Simulation summary

In2Sc3N5 in Immm, orthorhombic / DFT (LDA) / mean atomic volume 11.5 Å^3/atom
AlGaAs2 in P1, triclinic, magnesium-on-aluminum substitution (site 1 of 3), 1-in-6 replacement / DFT (PBE) / lattice parameter a 4.076 Å / lattice constant b 7.028 Å / c lattice constant 10.84 Å / mean distance between the dopant and its 4 nearest neighbours 2.570 Å / change in cell volume per atom 1.255 %